Calculated properties

We ran GGA-PBE on CaPt2Al9 [P6/mmm] (-2% biaxial strain in the (0001) plane) and found that its ε⊥ (normal to the (0001) plane) is 2.067 %.

When LiTi3Se6 [P-3m1] (-1.2% biaxial strain in the (0001) plane) is calculated with PBE+D3(BJ), the ε⊥ (normal to the (0001) plane) is 0.650 %.

We ran GGA-PBEsol on In2AlAsSb2 [P3m1] (+0.8% biaxial strain in the (0001) plane) and found that its ε⊥ (normal to the (0001) plane) is -0.491 %.

We ran rev-vdW-DF2 on ordered In0.75Ga0.25Se [P3m1] (+1% biaxial strain in the (0001) plane) and found that its ε⊥ (normal to the (0001) plane) is -0.713 %.

We ran r²SCAN on HfWN2 [P-6m2] (+3% biaxial strain in the (0001) plane) and found that its ε⊥ (normal to the (0001) plane) is -2.791 %.

We ran GGA-PBE on wurtzite ZnSe [P6_3mc] (+1.5% biaxial strain in the (0001) plane) and found that its ε⊥ (normal to the (0001) plane) is -0.796 %.

When Bi2S3 [R-3m] (+1.5% biaxial strain in the (0001) plane) is calculated with r2SCAN+D3(BJ), the ε⊥ (normal to the (0001) plane) is -1.542 %.

When TaW2N3 [P-6m2] (-1% biaxial strain in the (0001) plane) is calculated with GGA-PBE, the ε⊥ (normal to the (0001) plane) is 0.663 %.

When rhombohedral GeTe (+3% biaxial strain in the (0001) plane) is calculated with GGA-PBEsol, the ε⊥ (normal to the (0001) plane) is -2.715 %.

When HfZr3CN3 [R3m] (-1.2% biaxial strain in the (0001) plane) is calculated with GGA-PBE, the ε⊥ (normal to the (0001) plane) is 0.877 %.

When MoNbSe4 [P-6m2] (-0.8% biaxial strain in the (0001) plane) is calculated with PBE+D3(BJ), the ε⊥ (normal to the (0001) plane) is 0.314 %.

We ran GGA-PBEsol on Bi3Sb [R3m] (+1% biaxial strain in the (0001) plane) and found that its ε⊥ (normal to the (0001) plane) is -1.145 %.

We ran r²SCAN on KCaCO3F [P-6m2] (+2% biaxial strain in the (0001) plane) and found that its ε⊥ (normal to the (0001) plane) is -0.878 %.

We ran GGA-PBEsol on SrAg2ZrSn2 [R3m] (+0.8% biaxial strain in the (0001) plane) and found that its ε⊥ (normal to the (0001) plane) is -0.899 %.

When η-Hf3N2 (-2% biaxial strain in the (0001) plane) is calculated with r²SCAN, the ε⊥ (normal to the (0001) plane) is 1.218 %.

When Ga2NP [P3m1] (-1.5% biaxial strain in the (0001) plane) is calculated with GGA-PBEsol, the ε⊥ (normal to the (0001) plane) is 0.841 %.

When CoNi2Si6 [P-3m1] (+1.5% biaxial strain in the (0001) plane) is calculated with GGA-PBE, the ε⊥ (normal to the (0001) plane) is -0.685 %.

When PtFe [R-3m] (-1% biaxial strain in the (0001) plane) is calculated with GGA-PBEsol (remark: not the ground state), the ε⊥ (normal to the (0001) plane) is 0.560 %.

We ran GGA-PBE on Tl3ClBr2 [P-6m2] (-2.4% biaxial strain in the (0001) plane) and found that its ε⊥ (normal to the (0001) plane) is 2.159 %.

When SnSi6Ge7 [R3] (-1.6% biaxial strain in the (0001) plane) is calculated with GGA-PBEsol, the ε⊥ (normal to the (0001) plane) is 0.711 %.

We ran r2SCAN+D3(BJ) on ReSSe [P-3m1] (+1% biaxial strain in the (0001) plane) and found that its ε⊥ (normal to the (0001) plane) is -0.999 %.

We ran GGA-PBEsol on Ni3Sb [P6_3/mmc] (+1.5% biaxial strain in the (0001) plane) and found that its ε⊥ (normal to the (0001) plane) is -1.424 %.

When CSi7 [R3] (+0.8% biaxial strain in the (0001) plane) is calculated with GGA-PBEsol, the ε⊥ (normal to the (0001) plane) is -0.429 %.

We ran r²SCAN on LaBiFe2O6 [R3] (-1.6% biaxial strain in the (0001) plane) and found that its ε⊥ (normal to the (0001) plane) is 1.437 %.